silylation channel of the gas-phase TiF4 + SiH4 reaction leading to Ti(SiH3)F3 + HF | ωB97X-D3(BJ) | distance between the Ti and F atoms of the reacting bond in the first reactant 1.74 Å | Mayer's bond order for the reacting titanium-fluorine bond in the first-listed reactant 0.98 | Hirshfeld charge of Ti in the first reactant 0.84 e | reacting H-Si bond distance in reactant 2 1.48 Å | Mayer bond order in reactant 2 of the H–Si bond involved in the reaction 0.96
CuAl2 (I4/mcm), Ti-F pair (Ti on Al's site and interstitial F), θ phase structure, 96-site supercell | r²SCAN | pair separation r(Ti–F) for the most stable structure identified 3.93 Å
gaseous TiF2(OH)2 | PBE0-D3(BJ) | Ti-F bond distance, center to ligand 1.761 Å | Ti-O bond distance, center to ligand 1.775 Å | IAO net atomic charge on the central titanium atom 1.68 e | QTAIM charge on the central Ti 2.42 e
the product complex of the gas-phase ligand exchange TiF4 + Si2H6 → TiHF3 + SiH3SiH2F, singlet | ωB97X-D3(BJ) | distance between the Ti and F atoms whose bond is broken in the reaction 2.30 Å | Ti–F Mayer BO (bond cleaved in the reaction) 0.18 | distance between the Si and H atoms whose bond is broken in the reaction 3.97 Å | Si–H Mayer BO (bond cleaved in the reaction) 0.00 | distance between the Ti and H atoms that become bonded in the reaction 1.67 Å | MBO of the Ti–H bond that forms in the reaction 0.97